Simulation summary

HSE gives CuFeAsO6 [C2/c] a computed E_g^dir of 2.16 eV.